DFT results

At the optB88-vdW level, a Sb dopant on a Sn site (Sb_Sn) in WSnAl2O8 (Cm) (substituted fraction x = 1/4) shows a total magnetization of the cell of 1.002 μB and a maximum atom-resolved spin moment of 0.629 μB. At the SOGGA level, a (010) slab of CuNiPdLa2 (P2_1/m) (8.3 Å thick) (remark: doubtful: it includes the strain energy of another functional's geometry) shows a surface energy per unit area of 1.28 J/m^2. According to DFT (r2SCAN), a Pt dopant on a Cu site (Pt_Cu) in CuNiWTi (P4mm) (substituted fraction x = 1/8) has a lattice parameter a of 2.673 Å, a unit-cell parameter c of 7.601 Å, a ⟨d_NN⟩ (dopant site, 12-fold coordination) of 2.720 Å and a relative variation of the volume per atom of 0.785 %. At the HSE06+D3(BJ) level, neutral antisite Bi on the Te sublattice (Bi_Te) (site 6 of 7) in Bi5SbSe2Te7 (P1) (30-site supercell, all Δμ = 0 relative to the elemental phases) (remark: doubtful: it includes the strain energy of another functional's geometry) shows a defect formation energy of 1.48 eV. At the DFT (r2SCAN) level, the (11-20) surface of AgGaTe2 (R3m) (8.9 Å film) shows a VBM depth below vacuum of 5.23 eV. According to rigid-ion Morse (force field), a (110) slab of Zr2Sc2O7 (C2/m) (5.3 Å thick) has a surface energy per unit area of 1.10 J/m^2. At the rVV10 level, a neutral Li interstitial in MoReS3Te (Pm) (24-atom cell) shows a density of states N(E) averaged over approximately E_F ± 0.4 eV of 0.441 states/eV per atom. According to DFT (r2SCAN), Pd2Mo (I4/mmm) has a lattice parameter a of 2.742 Å and a unit-cell parameter c of 11.91 Å.